Crystal & Symmetry & System & Theory & Remark & Formation enthalpy [eV] \\
\hline
monoclinic In5GaPSb5 & Cm & neutral In vacancy (V_In) (site 5 of 5), 36-atom cell, from the pure elements & r2SCAN meta-GGA & doubtful & 2.47 \\
Sn3Si13 & R3m & neutral Sn vacancy (site 2 of 3), 48-atom cell, Si-rich & SevenNet-0 (machine-learned potential) & - & 1.91 \\
orthorhombic cesium palladium gold oxide (Cs2PdAuO4) & Amm2 & neutral Cs self-interstitial (Cs_i), 32-atom cell, from the pure elements & rev-vdW-DF2 & doubtful: it includes the strain energy of another functional's geometry & -1.78 \\
Hf4CN3 & C2/m & neutral Hf vacancy (site 4 of 4), 48-atom cell, from the pure elements & DFT (PBEsol) & - & 5.70 \\
triclinic ZnAl2Se3Te & P1 & neutral Zn-on-Se antisite defect (Zn_Se) (site 3 of 3), 35-atom cell, from the pure elements & r2SCAN+D4 & doubtful: it includes the strain energy of another functional's geometry & 3.90 \\
monoclinic ordered PbS0.9Se0.1 & C2/m & neutral S vacancy (V_S) (site 1 of 5), 40-atom cell, from the pure elements & DFT (PBEsol) & - & 2.06 \\
tetragonal Ba4MgIn intermetallic & P4/mmm & neutral Ba vacancy (V_Ba) (4-fold site), 24-atom cell, from the pure elements & optB88-vdW & doubtful: it includes the strain energy of another functional's geometry & 1.49 \\
rhombohedral Hf3Zr2C4N & R-3m & neutral C vacancy (V_C) (next to 6 Hf), 30-atom cell, from the pure elements & r2SCAN meta-GGA & - & 1.65 \\